{"formula": "(010)-oriented SrAu2SiTe4 surface", "sg": "I222", "case": "top layer AuTe2, then SrSi", "xc": "r2SCAN+rVV10", "tensile surface stress averaged over directions [N/m]": 1.2}
{"formula": "(001)-oriented KAl2Br7 surface", "sg": "P21/c", "case": "top layer Al, then Br", "xc": "r2SCAN+rVV10", "computed gap at face [eV]": 4.28}
{"formula": "CaCu2O4", "sg": "I41/a", "case": "(110) surface, ending in half a plane of Ca over O", "xc": "r2SCAN meta-GGA", "outer atoms move out from slab middle (Ca) [Å]": -0.23}
{"formula": "BaO", "sg": "P63/mmc", "case": "(10-10) surface, ending in BaO over BaO, from the bulk band edges", "xc": "r2SCAN+rVV10", "ionization potential [eV]": 3.10, "observed": "BaO (Fm-3m): ionisation energy 5 eV (photoemission threshold)"}
{"formula": "PdSi1−xSnx (x = 0.5)", "sg": "Pnma", "case": "random solid solution", "xc": "r2SCAN meta-GGA", "energy of formation [eV per atom]": -0.46}
{"formula": "(100)-oriented YbAu surface", "sg": "Pnma", "case": "top layer Au, then Yb", "xc": "r2SCAN meta-GGA", "surface energy [J/m²]": 0.99}
{"formula": "BaPtAuSn2", "sg": "P4/nmm", "case": "(100) surface, ending in BaPtAuSn2 over BaPtAuSn2", "xc": "r2SCAN meta-GGA", "surface energy [J/m²]": 0.76}
{"formula": "CaRhB", "sg": "P4/nmm", "xc": "r2SCAN+rVV10", "volume [Å³ per atom]": 19.4}
{"formula": "CaGeN2", "sg": "I-42d", "xc": "r2SCAN meta-GGA", "energy above hull [meV/atom]": 7, "cohesive energy [eV/atom]": 4.68, "density [g/cm³]": 4.45}
{"formula": "ZrCo2Si2", "sg": "I4/mmm", "case": "(101) surface, ending in Zr over Co", "xc": "r2SCAN meta-GGA", "work function [eV]": 3.33}
{"formula": "SrCuTeF", "sg": "P4/nmm", "case": "interstitial H, in the growth that favours it most", "xc": "r2SCAN with HSE06 band edges", "formation energy with Fermi level at valence band top (charge +1) [eV]": 1.49, "formation energy with Fermi level at valence band top (charge 0) [eV]": 2.11, "formation energy with Fermi level at valence band top (charge -1) [eV]": 2.99}
{"formula": "(001)-oriented Hf3Ni4Sb4 surface", "sg": "I-42m", "case": "top layer half a layer of Ni, then Sb, from the bulk band edges", "xc": "r2SCAN meta-GGA", "ionization potential [eV]": 4.34}
{"formula": "Li2SnSe3", "sg": "Cc", "case": "native Se interstitial", "xc": "r2SCAN+rVV10 with HSE06 band edges", "zero phonon line (electron capture at charge +1) [eV]": 1.43, "relaxation energy (electron capture at charge +1) [eV]": 0.78, "mean phonon energy (electron capture at charge +1) [meV]": 18, "classical barrier to nonradiative capture (electron capture at charge +1) [eV]": 0.14, "emission peak if radiative (electron capture at charge +1) [eV]": 0.65, "emission width at 300 K (electron capture at charge +1) [eV]": 0.48}
{"formula": "Cu2ZnIn2S5", "sg": "Cm", "case": "Al on Zn's site, in the growth that favours it most", "xc": "r2SCAN with HSE06 band edges", "formation energy with Fermi level at valence band top (charge +1) [eV]": -0.39, "formation energy with Fermi level at valence band top (charge 0) [eV]": 0.75, "formation energy with Fermi level at valence band top (charge -1) [eV]": 2.64}
{"formula": "HfxZr1−xSe2 (x = 0.37)", "sg": "P-3m1", "case": "random solid solution", "xc": "r2SCAN+rVV10", "energy of formation [eV per atom]": -1.56}
{"formula": "strontium lanthanum gallate (SrLaGaO4)", "sg": "I4mm", "case": "antisite Ga on the La sublattice, in the growth that favours it most", "xc": "r2SCAN with HSE06 band edges", "formation energy with Fermi level in mid gap [eV]": 2.22}
{"formula": "(103)-oriented AgCuHgGeS4 surface", "sg": "I-4", "case": "top layer S, then Ge, from the bulk band edges", "xc": "r2SCAN meta-GGA", "ionization potential [eV]": 5.46}
{"formula": "Bi4As3S", "sg": "Pm", "case": "(10-1) surface, ending in 2 Bi over 2 As and, on the other side, ending in AsS over 2 Bi", "xc": "r2SCAN+rVV10", "mean surface energy [J/m²]": 0.43, "mean tensile surface stress averaged over directions [N/m]": 0.9}
{"formula": "(103)-oriented LaMgPtGe2 surface", "sg": "I-4m2", "case": "top layer Pt, then Ge", "xc": "r2SCAN meta-GGA", "work function [eV]": 3.99}
{"formula": "(010)-oriented DyP5 surface", "sg": "P21/m", "case": "top layer half a layer of DyP, then P, from the bulk band edges", "xc": "HSE06 hybrid DFT", "remark": "4f levels left out", "electron affinity [eV]": 4.43}
{"formula": "hexagonal gallium(III) sulfide", "case": "Ni replacing Ga, site 6a at 0.02 0.36 0.66", "xc": "HSE06 hybrid DFT", "remark": "further charges may be stable", "transition level above valence band (+1/-1) [eV]": 0.56, "transition level below conduction band (+1/-1) [eV]": 2.37, "transition level above valence band (-1/-2) [eV]": 2.43, "transition level below conduction band (-1/-2) [eV]": 0.50}
{"formula": "(101)-oriented CaNi4Sn2 surface", "sg": "I4/mcm", "case": "top layer Ni, then Sn", "xc": "r2SCAN meta-GGA", "outer atoms move out from slab middle (Ni) [Å]": -0.31}
{"formula": "Cu2GaBS4", "sg": "I-4", "case": "Cr replacing Cu, site 2a at 0 0 0", "xc": "r2SCAN with HSE06 band edges", "transition level above valence band (+2/+1) [eV]": 0.24, "transition level below conduction band (+2/+1) [eV]": 2.84, "transition level above valence band (+1/0) [eV]": 1.02, "transition level below conduction band (+1/0) [eV]": 2.06, "transition level above valence band (0/-1) [eV]": 2.38, "transition level below conduction band (0/-1) [eV]": 0.69}
{"formula": "(10-11)-oriented LaCuO2 surface", "sg": "P63/mmc", "case": "top layer half a layer of La, then O", "xc": "r2SCAN meta-GGA", "computed gap at face [eV]": 2.04}